First-principles data

ScTaBe2B2 (P-3m1, no. 164) by r²SCAN → mass density 6.83 g/cm3, energy relative to competing phases 91 meV per atom, cohesive energy of the solid 5.87 eV/atom, Fermi-level density of states 0.35 per eV per atom
CdCoTc2O6 (Pmc21, no. 26) by r²SCAN+U → mass density 7.05 g/cm3, energy relative to competing phases 48 meV per atom
Li4Cu3Cr6Se12 (P1, no. 1) by r²SCAN+rVV10 → mass density 5.40 g/cm3, energy relative to competing phases 99 meV per atom, cohesive energy of the solid 3.77 eV/atom, Fermi-level density of states 0.16 per eV per atom
Na3LaP2 (P-3m1) by r²SCAN → mass density 3.33 g/cm3, energy relative to competing phases 61 meV per atom, cohesive energy of the solid 3.18 eV/atom
TlCo2RuO6 (P312, no. 149) by r²SCAN → mass density 6.11 g/cm3, cohesive energy of the solid 4.64 eV/atom
Y2CuO4 (Cmce, no. 64) by r²SCAN+rVV10 → mass density 5.86 g/cm3, energy relative to competing phases 4 meV per atom, cohesive energy of the solid 6.48 eV/atom
Rb2LiAlF6 (R-3m, no. 166) by r²SCAN+rVV10 → mass density 4.02 g/cm3, energy relative to competing phases -34 meV per atom, cohesive energy of the solid 4.75 eV/atom
Ta3GeC (I4/mcm, no. 140) by GGA-PBE → mass density 13.53 g/cm3, energy relative to competing phases 264 meV per atom, cohesive energy of the solid 7.44 eV/atom, Fermi-level density of states 0.69 per eV per atom
AgAuIn2Te4 (Pbam) by r²SCAN+rVV10 → mass density 6.93 g/cm3, energy relative to competing phases 31 meV per atom, cohesive energy of the solid 3.06 eV/atom
Mn2CrI6 (P21/c, no. 14) by r²SCAN+U+rVV10 → mass density 5.07 g/cm3, energy relative to competing phases 25 meV per atom
NbI3Br (Cmc21, no. 36) by r²SCAN+D4 → mass density 5.15 g/cm3, energy relative to competing phases 6 meV per atom
Fe3Ge2 (R-3m, no. 166) by GGA-PBE → mass density 7.67 g/cm3, energy relative to competing phases -19 meV per atom, cohesive energy of the solid 4.57 eV/atom, Fermi-level density of states 0.69 per eV per atom